Computed values

Calculations on a (100) slab of tetragonal Al₂Ta₃ (space group #127) (17.3 Å slab) with DFT-HSE06 yield a work function Φ of 4.29 eV.
With DFT-r2SCAN, we obtain for the point defect Cu(Pt) in MgCu2-type Pt₂Yb (1-in-16 replacement) an energy of substitution of 0.87 eV.
With r2SCAN+SOC, we obtain for Au8Al (space group I4/mmm) an average DOS within approximately ±0.4 eV of the Fermi level of 0.316 states/eV per atom.
Calculations on a (010) slab of orthorhombic GaBiO₃ (space group #26) (5.9 Å slab) with DFT-HSE06 yield a theoretical E_gap of 2.62 eV.
With DFT-HSE06, we obtain for a (112̄0) slab of rhombohedral CuSr₂Ba (space group #166) (6.5 Å slab) a theoretical E_gap of 0.00 eV.
With DFT-r2SCAN, we obtain for the point defect Pᵢ (q = 0) in tetragonal Ru₂BaAsP (space group #107) (relative to the pure elements, supercell of 25 atoms) a defect formation energy of 0.60 eV.
With DFT-PBEsol, we obtain for a (100) slab of monoclinic CrP₂ (space group #12) (10.6 Å slab) a work function Φ of 4.65 eV.
Calculations on the point defect Hf(La) (next to 4 La and 12 Pt) in monoclinic Pt₈YLa₃ (space group #8) (1-in-9 replacement) with HISS (remark: doubtful: the average over energy may be far from the value at the Fermi level itself, and can even change the other way) yield an average DOS within approximately ±0.4 eV of the Fermi level of 0.352 states/eV per atom.
With DFT-PBEsol, we obtain for the (11-20) surface of La2Ni3Ge (space group P-6m2) (8.2 Å film) an average DOS within approximately ±0.2 eV of the Fermi level of 0.973 states/eV per atom.
With vdW-DF-cx, we obtain for tetragonal Cr₁₅Sb (space group #141) (two widely spaced dopants) an average DOS within approximately ±0.4 eV of the Fermi level of 0.966 states/eV per atom.
With DFT-HSE06, we obtain for hexagonal Al₃IrMg₂ (space group #194) (remark: doubtful: it includes the strain energy of another functional's geometry) a formation enthalpy of -0.51 eV/atom.
With DFT-r2SCAN, we obtain for a (100) slab of tetragonal Cu₂CeSi₂ (space group #139) (6.0 Å slab) (remark: doubtful) an average DOS within approximately ±0.2 eV of the Fermi level of 1.416 states/eV per atom.
Calculations on the point defect V(Co) (q = 0) (site 2 of 4) in trigonal Co₈WNb₂Ta (space group #156) (36-site supercell) with PBEsol+DMFT yield a largest long-lived d-shell local moment in the paramagnetic state of 0.359 Bohr magnetons and a largest instantaneous d-shell magnetic moment of 1.750 Bohr magnetons.
Calculations on YAgZrS4 (space group Imma) with DFT-r2SCAN yield an electron band mass of 0.37 mₑ.
Calculations on a (110) slab of monoclinic Ge₂SnTe₄ (space group #12) (11.6 Å slab) with DFT-HSE06 (remark: doubtful: it includes the strain energy of another functional's geometry) yield a surface energy of 0.10 J/m².
With DFT-PBEsol, we obtain for LaYCu2 (space group Fm-3m) a formation enthalpy of -0.13 eV/atom.
Calculations on trigonal AlInSbAs (space group #156) with DFT-HSE06 yield a theoretical min. direct gap of 0.651 eV.
Calculations on the point defect Cu(Au) in orthorhombic AuYLaSi₃ (space group #69) (1-in-4 replacement) with DFT-HSE06 yield an average DOS within approximately ±0.4 eV of the Fermi level of 0.278 states/eV per atom.
With r2SCAN+rVV10, we obtain for monoclinic AlIn₃N₃As (space group #6) an average DOS within approximately ±0.4 eV of the Fermi level of 0.132 states/eV per atom.
With EAM (force field), we obtain for tetragonal Ni₄Fe (space group #87) an average volume per atom of 11.0 Å³/atom.
Calculations on a (100) slab of monoclinic InPt₅ (space group #12) (9.2 Å slab) with DFT-PBEsol yield a work function Φ of 5.38 eV.
With DFT-r2SCAN, we obtain for AuGaGeSe4 (space group C2) a hole effective mass (harmonic mean over directions) of 0.266 mₑ.
Calculations on the point defect V(In) (q = 0) (next to 2 As and 2 Sb) in monoclinic In₂B₂As₃Sb (space group #8) (relative to the pure elements, supercell of 48 atoms) with DFT-r2SCAN yield a defect formation energy of -0.59 eV.
Calculations on the point defect V(O) (q = 0) (next to 5 Sc and 1 Zr) in monoclinic ZrSc₃O (space group #8) (relative to the pure elements, supercell of 30 atoms) with DFT-PBEsol yield a defect formation energy of 5.99 eV.
Calculations on the point defect Te(Br) in a sheet of CuC₂NH₂Br (doped with 25% tellurium) with MGGAC yield a largest atomic spin magnetic moment of 0.243 Bohr magnetons.
With HISS, we obtain for a (110) film of Au3Sn2Sb (about 13 Å thick (on the ordered crystal's own axes), with Ge for the outermost Sn) a theoretical E_gap of 0.00 eV.
With GAM, we obtain for a (0001) slab of rhombohedral Pt₃Mg₄ (space group #166) (14.1 Å slab) a work function Φ of 3.27 eV.
Calculations on Mg6TlIn3Ga6 (space group C2) with vdW-DF2 (remark: doubtful: it includes the strain energy of another functional's geometry) yield a formation enthalpy of 0.07 eV/atom.
Calculations on an ultrathin sheet of monoclinic ordered MoSe₁.₅Te₀.₅ (space group #10) (N = 3 layers) with DFT (LDA) (remark: doubtful) yield an electron affinity χ of 4.49 eV.
With DFT-HSE06, we obtain for rhombohedral Al₃InP₂As₂ (space group #160) a theoretical E_gap of 1.97 eV.
Calculations on orthorhombic ZrMgO₃ (space group #62) with DFT-PBEsol yield an electron band mass of 1.06 mₑ.
With HISS+SOC, we obtain for a (101) slab of ZnAg₄Ca₅ (~7 Å thick ({510} of the parent cubic lattice), outermost Ag replaced by Cu) a work function Φ of 3.16 eV.